DFT results

rock-salt AlN doped with 25 at.% In (cation basis), stress-free, one quasi-random Al36In12N48 cell by DFT (PBEsol) (remark: the same calculation in r2SCAN+rVV10 missed its lab check) -> energy relative to the wurtzite phase 445.3 meV per formula unit
reactant complex for gas-phase abstraction from IrH(CO)4 by CH3 to give Ir(CO)4 and CH4, doublet by PBE0-D3(BJ)//ωB97X-D3(BJ) (remark: not checked against measurements; strong spin-orbit coupling is left out) -> 298 K enthalpy referenced to the isolated reactants -1.2 kJ/mol